At the RPBE//rev-vdW-DF2 level, the reaction Ir(CH2CHCHCH2)(Cp)* + H* → Ir(CH2CHCHCH2)* + CpH* on Ir(111) (remark: this method puts whole depositions too far uphill) shows a reaction energy with each species adsorbed separately of -1.94 eV.

According to optB88-vdW//rev-vdW-DF2, CH3C(O)2CHC(CH2)O(ads) → CH3C(O)2CC(CH2)O(ads) + H(ads) on the Rh(211) surface (remark: not checked against measurements) has a reaction energy with each species adsorbed separately of 0.06 eV.

According to rev-vdW-DF2, Mo(cyclo-C(CHCH3)CHCHCHCH)* → Mo* + cyclo-C(CHCH3)CHCHCHCH* on Mo(110) (remark: this method puts whole depositions too far uphill) has a reaction energy with each species adsorbed separately of -0.04 eV.

At the optB88-vdW//r2SCAN+rVV10 level, the reaction Si3H8 → SiH(SiH3)2* + H* (opening one of the surface's Si-Si bonds) on Si(100)-(2×1):H with one H per dimer atom (lateral cell area: 1.18 nm²) (remark: not checked against measurements) shows an energy change of reaction from isolated reactants to adsorbed products of -0.61 eV.

According to r2SCAN+rVV10//rev-vdW-DF2, decomposition of adsorbed Co(CO)(NO) to adsorbed Co(NO) and adsorbed CO on the Co(0001) surface (remark: this method puts whole depositions too far uphill; a ligand is bound by another atom than usual) has a reaction energy with each species adsorbed separately of 0.19 eV.

According to r2SCAN+rVV10//rev-vdW-DF2, CH3C(O)2CHC(CH3)O* dissociation to acac* and O* on Ru(0001) (acac: acetylacetonate) (remark: not checked against measurements) has a reaction energy with each species adsorbed separately of -1.23 eV.

At the HSE06-D3(BJ)//r2SCAN+rVV10 level, the reaction OH* + BuSH → SBu* + H2O (BuSH = butanethiol) on α-cristobalite SiO2(101) with 4.9 single silanols per nm² (1.63 nm² cell) (remark: not checked against measurements; the gaseous product is hardly bound there) shows an energy change of reaction from isolated reactants to adsorbed products of 0.34 eV.

According to rev-vdW-DF2, loss of one I atom from adsorbed SiBr3I to the surface, forming SiBr3* and I*, on Si-terminated TiSi2 (C54) (111) (remark: not checked against measurements) has a reaction energy with each species adsorbed separately of -1.26 eV.

At the optB88-vdW//rev-vdW-DF2 level, the surface reaction Ta(NH2)Br2(ads) + H(ads) → Ta(NH2)Br(ads) + HBr(ads) on N-terminated ε-TaN(10-11) (remark: this method puts whole depositions too far uphill) shows a reaction energy with each species adsorbed separately of 2.21 eV.

According to RPBE//rev-vdW-DF2, decomposition of adsorbed CH3C(C)CH to adsorbed CH3CCH and adsorbed atomic carbon on Al/Ni-terminated NiAl(110) (remark: not checked against measurements) has a reaction energy with each species adsorbed separately of 0.11 eV.

At the optB88-vdW//rev-vdW-DF2 level, the reaction CH2CH2OH* → CH2CHOH* + H* on W(110) (remark: not checked against measurements) shows a reaction energy with each species adsorbed separately of -0.48 eV.

At the optB88-vdW//rev-vdW-DF2 level, the reaction OH* → H* + O* on Si-terminated tetragonal MoSi2(112) (remark: not checked against measurements) shows a reaction energy with each species adsorbed separately of -0.15 eV.

According to optB88-vdW//rev-vdW-DF2, the reaction Al(Me-amd)(C2H5)2* → Al(Me-amd)(C2H5)* + C2H5* on Al/Ir-terminated IrAl(110) (Me-amd: N,N'-dimethylacetamidinate) (remark: this method puts whole depositions too far uphill) has a reaction energy with each species adsorbed separately of -0.37 eV.

At the r2SCAN+rVV10//rev-vdW-DF2 level, the reaction Al(hfac)(CH3)* → Al(hfac)* + CH3* on Cu(111) (hfac: hexafluoroacetylacetonate) (remark: this method puts whole depositions too far uphill) shows a reaction energy with each species adsorbed separately of 0.65 eV.

At the r2SCAN+rVV10 level, the reaction O-H* + SiMe2(nOct)(NMe2) → O-SiMe2(nOct)* + HNMe2 (SiMe2(nOct)(NMe2) = (dimethylamino)dimethyl(octyl)silane) on amorphous Al2O3 with 7.2 OH per nm² (2.22 nm² cell) (remark: not checked against measurements; one patch of a glass that a learned potential made; the slab has a lower form) shows an energy change of reaction from isolated reactants to adsorbed products of -1.58 eV, a reaction energy from the separated reactants to the separated products of -1.08 eV, a reaction energy between isolated reactants and isolated products, surface annealed of -1.29 eV and a reaction energy for desorption of the gaseous product of 0.50 eV.

At the r2SCAN+rVV10//rev-vdW-DF2 level, SiClF2(a) → SiClF(a) + F(a) on the Si-terminated (110) face of Mo3Si (remark: not checked against measurements) shows a reaction energy with each species adsorbed separately of 0.46 eV.

At the optB88-vdW//rev-vdW-DF2 level, *CH3CHCH2 → *CH2CHCH2 + *H on the Co/Si-terminated CoSi2(110) facet (remark: not checked against measurements) shows a reaction energy with each species adsorbed separately of 0.59 eV.

At the rev-vdW-DF2 level, the reaction CHCHC* → CHC* + CH* on Ru/Si-terminated CsCl-type RuSi(110) (remark: not checked against measurements) shows a reaction energy with each species adsorbed separately of 0.96 eV.

According to RPBE//rev-vdW-DF2, *CHCC → *CCC + *H on the Al/Co-terminated CoAl(110) facet (remark: not checked against measurements; the program warned about an electronic state) has a reaction energy with each species adsorbed separately of -0.15 eV.

At the r2SCAN+rVV10//rev-vdW-DF2 level, the Si2H6* + F* -> SiH3SiH2* + HF* step on the Si-terminated tetragonal WSi2(112) slab (remark: not checked against measurements) shows a reaction energy with each species adsorbed separately of 0.87 eV.

At the r2SCAN+rVV10//rev-vdW-DF2 level, the reaction AlH(CH3)2* + RuF5* → AlH(CH3)2F* + RuF4* on the Al-terminated RuAl(100) surface (remark: this method puts whole depositions too far uphill) shows a reaction energy with each species adsorbed separately of -2.22 eV.

At the r2SCAN+rVV10//rev-vdW-DF2 level, the reaction Si2H6* → SiH3SiH2* + H* on Ni-terminated δ-Ni2Si(100) (axes b < a < c) (remark: not checked against measurements; a bond is so stretched that an adsorbate may be little more than its pieces) shows a reaction energy with each species adsorbed separately of -0.14 eV.

According to r2SCAN+rVV10//rev-vdW-DF2, the reaction CCHCHCHCHO* + O* → CCHCHCHCO* + OH* on Ni(111) (remark: not checked against measurements) has a reaction energy with each species adsorbed separately of -0.16 eV.

At the rev-vdW-DF2 level, the reaction CHC* → CH* + C* on Al/Sc-terminated Al3Sc(111) precovered with 13.8 N per nm² (simulation cell of 1.16 nm² in the surface plane) (remark: not checked against measurements; the surface itself rearranges; the layer rearranges into a lower form than its reference; the layer rearranges into a higher form than its reference, and a lower one may exist; an adsorbed state may be short-lived; an adsorbed atom has sunk below the surface; the layer has a lower arrangement that the search missed; the layer is metastable) shows a reaction energy with each species adsorbed separately of 0.54 eV.